First-principles data

The reaction AlCl* + F* + SiCl4(g) → AlCl2* + SiFCl3(g) at a top Al atom (originally bonded to 5 F) on fivefold-coordinated site on the α-AlF₃ (011̄2) surface (1.92 nm² supercell) was studied in r²SCAN+rVV10 (remark: not checked against measurements; a state may be metastable), where its reaction energy of the ligand's uptake equals -0.02 eV.

The reaction Al(HCOO)2* + HCOOH(g) → Al(HCOO)3* + H* (on O) at a top Al atom (originally bonded to 3 O) on Al₂O₃(0001) (α phase, bare surface) (1.37 nm² supercell) was studied in rev-vdW-DF2//r²SCAN+rVV10 (remark: not checked against measurements), where its reaction energy of the ligand's uptake equals -2.04 eV.